First-principles data

We ran DFT (r2SCAN) on EuYCo2O6 (Pmc21) and found that its average volume per atom is 10.4 Å³/atom.
We ran DFT (r2SCAN) on tetragonal Re2RuB2 (I4/mmm) (no spin) and found that its crystal density is 14.30 g cm⁻³, its cohesive energy per atom is 6.40 eV atom⁻¹ and its D(EF) is 0.47 per eV per atom.